Computed values

| formula | system | functional | remark | result |
|---|---|---|---|---|
| amorphous In-Ga-Zn oxide (In:Ga:Zn = 5:1:3) | Zn atom (bonded to 4 O at 1.92 to 2.18 Å), defect-free, quenched sample 2 | r2SCAN with semicore states | such values missed their lab check; a learned potential made the glass | ⁶⁷Zn quadrupolar coupling constant C_Q 34.4 MHz |
| amorphous ternary oxide containing indium and zinc in a mole ratio of 1 to 2 | Zn atom (bonded to 4 O at 1.94 to 2.04 Å), defect-free, quenched sample 1 | r2SCAN meta-GGA | such values missed their lab check; a learned potential made the glass | ⁶⁷Zn quadrupolar coupling constant C_Q 28.9 MHz; quadrupole asymmetry parameter η 0.54 |
| amorphous InGaZnO4 (cooled at 3 K/ps) | Zn atom (bonded to 5 O; to 4 O without the defect; 3.83 Å from the defect) at interstitial H (charge -1; as H on metal; nearest metals Zn at 1.8 Å, In at 1.9 Å, Zn at 2.5 Å, In at 3.4 Å and Zn at 3.5 Å) | r2SCAN meta-GGA | such values missed their lab check; a learned potential made the glass; usually not the lowest form at this charge; includes a lasting rearrangement of the glass | ⁶⁷Zn quadrupolar coupling constant C_Q 25.9 MHz; quadrupole asymmetry parameter η 0.60 |
| amorphous In-Ga-Zn oxide (In:Ga:Zn = 2:1:1) | Zn atom (bonded to 4 O; 3.92 Å from the defect) at an O vacancy (charge +2; the missing O was bonded to 4 In; nearest metals In at 2.1 Å, In at 2.2 Å, In at 2.6 Å, In at 2.9 Å and In at 3.5 Å) | r2SCAN meta-GGA | such values missed their lab check; a learned potential made the glass | ⁶⁷Zn quadrupolar coupling constant C_Q 20.2 MHz; quadrupole asymmetry parameter η 0.78 |
| amorphous In-Ga-Zn oxide (In:Ga:Zn = 3:1:2) | Zn atom (bonded to 5 O at 2.04 to 2.22 Å), defect-free, quenched sample 6 | r2SCAN with semicore states | such values missed their lab check; a learned potential made the glass | ⁶⁷Zn quadrupolar coupling constant C_Q -7.4 MHz |
| amorphous ternary oxide containing indium and zinc in a mole ratio of 1 to 5 | Zn atom (bonded to 4 O at 1.90 to 2.11 Å), defect-free, quenched sample 1 | LAK on r2SCAN geometries | such values missed their lab check; a learned potential made the glass | ⁶⁷Zn quadrupolar coupling constant C_Q -25.3 MHz |
| amorphous multicomponent oxide with In, Ga and Zn cations in a mole ratio of 2:1:2 | Zn atom (bonded to 3 O; to 4 O without the defect; 3.84 Å from the defect) at interstitial H (charge -1; as a hydroxyl; nearest metals Zn at 2.5 Å, In at 2.7 Å, Ga at 2.7 Å, Ga at 2.9 Å and Ga at 3.0 Å) | r2SCAN meta-GGA | such values missed their lab check; a learned potential made the glass; it may ionize in a larger cell; metals trap two of the electrons, and in HSE06 such forms are almost never as stable as charge +1; includes a lasting rearrangement of the glass; the sign means little, as η is near 1 | ⁶⁷Zn quadrupolar coupling constant C_Q 16.7 MHz; quadrupole asymmetry parameter η 0.96 |
| amorphous In-Ga-Zn oxide (In:Ga:Zn = 1:3:6) | Zn atom (with a share of the trapped electrons; neighbours O at 1.95, 1.96 and 2.37 Å; nearest metal Zn at 2.58 Å; 3.72 Å from the defect) at an O vacancy holding one H (charge -1; as H on metal; the missing O was bonded to 2 Ga and 2 Zn; nearest metals Ga at 1.8 Å, Ga at 2.2 Å, Zn at 2.4 Å, Zn at 2.6 Å and Zn at 2.9 Å) | r2SCAN meta-GGA | such values missed their lab check; a learned potential made the glass; metals trap two of the electrons, and in HSE06 such forms are almost never as stable as charge +1 | ⁶⁷Zn quadrupolar coupling constant C_Q 29.0 MHz; quadrupole asymmetry parameter η 0.23 |
| amorphous multicomponent oxide with In, Ga and Zn cations in a mole ratio of 1:1:2 | Zn atom (bonded to 4 O at 1.92 to 2.14 Å), defect-free, quenched sample 2 | r2SCAN with semicore states | such values missed their lab check; a learned potential made the glass | ⁶⁷Zn quadrupolar coupling constant C_Q 31.0 MHz |
| amorphous ternary oxide containing indium and zinc in a mole ratio of 1 to 1 | Zn atom (bonded to 4 O; 2.71 Å from the defect) at interstitial H (charge -1; as a hydroxyl; nearest metals Zn at 2.4 Å, Zn at 2.6 Å, Zn at 2.7 Å, Zn at 2.7 Å and Zn at 2.9 Å) | HSE06 on r2SCAN geometries | such values missed their lab check; a learned potential made the glass; it may ionize in a larger cell; metals trap two of the electrons, and in HSE06 such forms are almost never as stable as charge +1; includes a lasting rearrangement of the glass | ⁶⁷Zn quadrupolar coupling constant C_Q 24.3 MHz |
| amorphous ternary oxide containing gallium and zinc in a mole ratio of 5 to 1 | Zn atom (bonded to 5 O at 1.99 to 2.38 Å), defect-free, quenched sample 2 | r2SCAN with semicore states | such values missed their lab check; a learned potential made the glass; the sign means little, as η is near 1 | ⁶⁷Zn quadrupolar coupling constant C_Q 11.7 MHz |
| amorphous multicomponent oxide with In, Ga and Zn cations in a mole ratio of 1:1:4 | Zn atom (bonded to 4 O; 3.47 Å from the defect) at an O vacancy holding one H (charge -1; as H on metal; the missing O was bonded to 1 In and 3 Zn; nearest metals Ga at 1.5 Å, In at 1.8 Å, Zn at 2.5 Å, Zn at 2.6 Å and Zn at 3.3 Å) | LAK on r2SCAN geometries | such values missed their lab check; a learned potential made the glass; metals trap two of the electrons, and in HSE06 such forms are almost never as stable as charge +1; the sign means little, as η is near 1 | ⁶⁷Zn quadrupolar coupling constant C_Q 17.4 MHz |
| amorphous multicomponent oxide with In, Ga and Zn cations in a mole ratio of 4:2:3 | Zn atom (bonded to 4 O; to 3 O without the defect; 3.46 Å from the defect) at interstitial H (charge -1; as H on metal; nearest metals In at 1.9 Å, In at 1.9 Å, Zn at 3.5 Å, Zn at 3.5 Å and In at 3.6 Å) | HSE06 on r2SCAN geometries | such values missed their lab check; a learned potential made the glass; usually not the lowest form at this charge; includes a lasting rearrangement of the glass; the sign means little, as η is near 1 | ⁶⁷Zn quadrupolar coupling constant C_Q -34.2 MHz |
| amorphous ternary oxide containing indium and zinc in a mole ratio of 1 to 3 | Zn atom (bonded to 4 O; 2.47 Å from the defect) at interstitial H (charge +1; as a hydroxyl; nearest metals Zn at 2.5 Å, Zn at 2.5 Å, Zn at 2.5 Å, Zn at 2.6 Å and Zn at 2.7 Å) | LAK on r2SCAN geometries | such values missed their lab check; a learned potential made the glass | ⁶⁷Zn quadrupolar coupling constant C_Q -11.7 MHz |
| amorphous ternary oxide containing gallium and zinc in a mole ratio of 1 to 5 | Zn atom (bonded to 4 O; 4.00 Å from the defect) at an O vacancy holding one H (charge +1; as H on metal; the missing O was bonded to 1 Ga and 3 Zn; nearest metals Zn at 1.5 Å, Zn at 2.1 Å, Zn at 2.1 Å, Ga at 2.4 Å and Zn at 3.4 Å) | HSE06 on r2SCAN geometries | such values missed their lab check; a learned potential made the glass | ⁶⁷Zn quadrupolar coupling constant C_Q 30.7 MHz |
| amorphous multicomponent oxide with In, Ga and Zn cations in a mole ratio of 4:1:1 | Zn atom (bonded to 4 O; 3.64 Å from the defect) at an O vacancy holding one H (charge +1; as H on metal; the missing O was bonded to 2 In and 2 Ga; nearest metals Ga at 1.8 Å, Ga at 2.0 Å, In at 2.3 Å, In at 2.4 Å and Ga at 3.4 Å) | HSE06 on r2SCAN geometries | such values missed their lab check; a learned potential made the glass | ⁶⁷Zn quadrupolar coupling constant C_Q -27.4 MHz |
| amorphous In-Ga-Zn oxide (In:Ga:Zn = 1:2:1) | Zn atom (bonded to 5 O at 1.97 to 2.33 Å), defect-free, quenched sample 3 | HSE06 on r2SCAN geometries | such values missed their lab check; a learned potential made the glass | ⁶⁷Zn quadrupolar coupling constant C_Q 23.4 MHz |
| amorphous In-Ga-Zn oxide (In:Ga:Zn = 2:2:1) | Zn atom (bonded to 4 O; 3.81 Å from the defect) at interstitial H (charge -1; as a hydroxyl; nearest metals Zn at 2.6 Å, In at 2.7 Å, In at 2.8 Å, In at 3.0 Å and Ga at 3.2 Å) | LAK on r2SCAN geometries | such values missed their lab check; a learned potential made the glass; metals trap two of the electrons, and in HSE06 such forms are almost never as stable as charge +1; includes a lasting rearrangement of the glass; the sign means little, as η is near 1 | ⁶⁷Zn quadrupolar coupling constant C_Q 10.2 MHz |
| amorphous Ga-Zn oxide (Ga:Zn = 2:1) | Zn atom (bonded to 4 O; 2.11 Å from the defect) at an O vacancy (charge 0; the missing O was bonded to 2 Ga and 2 Zn; nearest metals Ga at 1.4 Å, Ga at 1.6 Å, Zn at 2.1 Å, Zn at 2.6 Å and Ga at 3.4 Å) | HSE06 on r2SCAN geometries | such values missed their lab check; a learned potential made the glass | ⁶⁷Zn quadrupolar coupling constant C_Q -27.2 MHz |